Calculated properties

Formula, Space group, expt., Theory, Result
monoclinic KTbGeS4, "P2_1, No. 4", -, r2SCAN meta-GGA, mass per unit volume 3.69 g/cm3; decomposition energy (negative if stable) -25 meV per atom
tetragonal Fe3Ni12Zn, "P4/mmm, No. 123", -, r2SCAN meta-GGA, mass per unit volume 8.95 g/cm3; decomposition energy (negative if stable) 0 meV per atom; cohesive energy E_c 4.59 eV/atom; electronic DOS g(E_F) 0.48 per eV per atom
hexagonal RbScO2, "P6_3/mmc, No. 194", -, r2SCAN meta-GGA, mass per unit volume 4.61 g/cm3; decomposition energy (negative if stable) -27 meV per atom; cohesive energy E_c 5.55 eV/atom
monoclinic La2ZnNiO6, "P2_1/c, No. 14", -, r²SCAN+U, mass per unit volume 7.18 g/cm3; decomposition energy (negative if stable) 2 meV per atom
SrGa2As2, P2/m, "density = 5.175 g/cm³ (monoclinic, 200 K, X-ray density)", r2SCAN meta-GGA, mass per unit volume 5.13 g/cm3; decomposition energy (negative if stable) -21 meV per atom; cohesive energy E_c 3.43 eV/atom
tetragonal ScHfSb, "I4/mmm, No. 139", -, r2SCAN meta-GGA, mass per unit volume 8.41 g/cm3; decomposition energy (negative if stable) 36 meV per atom; electronic DOS g(E_F) 0.92 per eV per atom
tetragonal Ti2NbSb, "P4/mmm, No. 123", -, r2SCAN meta-GGA, mass per unit volume 7.11 g/cm3; decomposition energy (negative if stable) 22 meV per atom; cohesive energy E_c 4.98 eV/atom; electronic DOS g(E_F) 0.70 per eV per atom
orthorhombic NaTlS3, "Cmc2_1, No. 36", -, r²SCAN+rVV10, mass per unit volume 4.43 g/cm3; decomposition energy (negative if stable) 87 meV per atom; cohesive energy E_c 3.02 eV/atom
cubic Ca6Mg2N, "Fm-3m, No. 225", -, r2SCAN meta-GGA, mass per unit volume 1.83 g/cm3; decomposition energy (negative if stable) -15 meV per atom; cohesive energy E_c 2.66 eV/atom; electronic DOS g(E_F) 0.62 per eV per atom
B3 aluminum arsenide, -, "density = 3.76 g/cm³ (cubic, 300 K), cohesive energy = 3.78 eV per atom", r²SCAN+rVV10, mass per unit volume 3.72 g/cm3; decomposition energy (negative if stable) -608 meV per atom; cohesive energy E_c 4.01 eV/atom
tetragonal NaAlSe2, "I4/mcm, No. 140", -, r2SCAN meta-GGA, mass per unit volume 3.73 g/cm3; decomposition energy (negative if stable) 24 meV per atom; cohesive energy E_c 3.64 eV/atom
monoclinic ZnRuO4, "P2/c, No. 13", -, r2SCAN meta-GGA, mass per unit volume 6.01 g/cm3; decomposition energy (negative if stable) 45 meV per atom; cohesive energy E_c 4.31 eV/atom
tetragonal MnNi15Ge4, "P4/mmm, No. 123", -, r2SCAN meta-GGA, mass per unit volume 9.19 g/cm3; decomposition energy (negative if stable) 9 meV per atom; cohesive energy E_c 4.65 eV/atom; electronic DOS g(E_F) 0.56 per eV per atom
trigonal YAlTeO6, "P312, No. 149", -, r2SCAN meta-GGA, mass per unit volume 5.28 g/cm3; decomposition energy (negative if stable) -11 meV per atom; cohesive energy E_c 5.60 eV/atom
rhombohedral W3Mn20C6, "R-3m, No. 166", -, r2SCAN meta-GGA, mass per unit volume 9.15 g/cm3; decomposition energy (negative if stable) 167 meV per atom; cohesive energy E_c 4.54 eV/atom; electronic DOS g(E_F) 0.61 per eV per atom
monoclinic TaNbO4, "P2_1, No. 4", -, r2SCAN meta-GGA, mass per unit volume 8.00 g/cm3; decomposition energy (negative if stable) 47 meV per atom; cohesive energy E_c 7.13 eV/atom